First-principles data

Compound & Space group & Functional & Shortest Pt–neighbor distance in the first coordination shell [Å] & Distance from Pt to its farthest first-shell neighbor [Å] \\
\hline
SnPt3S3Se5 & Pm & r2SCAN+D3(BJ) & 2.404 & 2.522 \\
IrPt$_2$PdSi$_4$ & Pm & r²SCAN & 2.415 & 2.960 \\
Pt$_3$Ni$_5$Ge$_3$Si$_5$ & Cm & r²SCAN & 2.386 & 2.881 \\
ordered Mo$_{0.5}$W$_{0.5}$Pt$_2$ & C2/m & r²SCAN & 2.711 & 2.815 \\